Simulation summary

We ran r2SCAN on MgNb2O4 in Cc, no. 9 and found that its net magnetization is 0.00 μB/atom.
When Cu3Ga in Pmmn, no. 59 is calculated with r2SCAN, the volumetric mass density is 8.93 g/cm^3, the decomposition energy (negative if stable) is -3 meV/atom, the cohesive energy per atom is 3.73 eV per atom and the density of states at the Fermi level is 0.30 per eV per atom.
When TiRh3Zn2 in P4/nmm, no. 129 is calculated with r2SCAN, the shear modulus is 87 GPa and the elastic modulus is 229 GPa.
We ran r²SCAN+rVV10 on the Mg3GaN(210) surface in Pm-3m, no. 221 and found that its E_surf is 1.30 J/m².
We ran r2SCAN on ZnAlAsTe in P-421m, no. 113 and found that its shear modulus is 33 GPa and its elastic modulus is 84 GPa.
We ran r2SCAN on the V2W(102) surface in I4/mmm, no. 139 and found that its workfunction is 4.50 eV.
We ran HSEsol on Mg8InTe6Se3 in P1, no. 1 and found that its calculated bandgap is 0.92 eV.
We ran r2SCAN on the CaLu2O4(100) surface in Pnma, no. 62 and found that its E_surf is 1.21 J/m².
We ran HSE06 on BaPb3Co5Mn3F24 in P1, no. 1 and found that its atomic volume is 15.3 Å³ per atom.
We ran r2SCAN on inverse perovskite La3InN and found that its volumetric mass density is 6.67 g/cm^3, its decomposition energy (negative if stable) is -76 meV/atom, its cohesive energy per atom is 4.83 eV per atom and its density of states at the Fermi level is 0.44 per eV per atom. Experiment gives it a density of 6.821 g/cm³ (cubic, calculated from X-ray lattice parameter).
When Sc3TiRh4SbTe3 in P-43m is calculated with r²SCAN+rVV10, the net magnetization is 0.00 μB/atom.
We ran r2SCAN on TiMnCo2Sb2 in I-42d, no. 122 and found that its atomic volume is 16.8 Å³ per atom.